Calculated properties

AgVMoTeO8 [P2/c] was studied in r2SCAN meta-GGA, where its formation energy per atom equals -1.71 eV atom⁻¹.
Experimentally, SiO2 (phase not stated) has a density of 2.65 g/cm³ (crystalline). Experimentally, SiO2 (α) has a cohesive energy of 1851 kJ/mol (0 K, from formation enthalpies). moganite (SiO2) [C2/c] was studied in r2SCAN meta-GGA, where its ρ equals 2.63 g cm⁻³, its formation energy ΔE_cp relative to the most competing phases equals -388 meV per atom and its energy of cohesion equals 6.47 eV atom⁻¹.
CuMg₂₃W₇ReO₄₈ [P1] was studied in r²SCANh, where its calculated band-gap energy (incl. SOC) equals 1.34 eV, its ρ equals 5.87 g cm⁻³ and its formation energy ΔE_cp relative to the most competing phases equals 70 meV per atom.
KSc₃O₄ [R3̄m] was studied in r2SCAN meta-GGA, where its formation energy per atom equals -3.06 eV atom⁻¹.
Rh3PtIn4 [Im-3m] was studied in r²SCAN+rVV10, where its magnetic moment per atom equals 0.00 μB per atom.
Ni5Al3Si5 [R3m] was studied in r2SCAN meta-GGA, where its average volume per atom equals 12.7 Å^3/atom.
Mn₂Co₈Pt₁₀B [R3̄m] was studied in r2SCAN meta-GGA, where its bulk elastic modulus equals 210 GPa.
Within r2SCAN meta-GGA, FeWN₂ [P6₃mc] is found to have a largest local moment of 3.14 Bohr magnetons, a μ_0M_s of 0.00 T, an unsigned degree of spin polarisation at E_F of 0.00 % and a FM stabilisation energy against the most favourable competing order of -15.8 meV per magnetic atom.